Simulation summary

DFT-r2SCAN predicts that SrCr3Ga5 (P4/nmm) (remark: the magnetic order is undecided) has a total magnetic moment per atom of 0.52 μB/atom.
DFT-r2SCAN gives MgNb2N4 (P-3m1) a volume of 12.5 A^3/atom.
DFT-r2SCAN predicts that Mn8Si (R-3m) has a total magnetic moment per atom of 0.00 μB/atom.
DFT-r2SCAN gives Zn3MoO6 (P63/mcm) a calculated VBM–CBM gap of 1.59 eV.